r2SCAN meta-GGA predicts that an O atom (bonded to 1 In and 2 Ga at 1.82 to 2.17 Å) in amorphous InGaZnO4 (cooled at 270 K/ps) (defect-free, quenched sample 6) (remark: such values missed their lab check; a learned potential made the glass) has a C_Q (e²qQ/h) of ¹⁷O of 4.79 MHz and an EFG asymmetry parameter η of 0.72.